First-principles data

compound & symmetry & functional & formation enthalpy [eV atom⁻¹] \\
\hline
Fe4Si7 & No. 116 & r2SCAN meta-GGA & -0.1 \\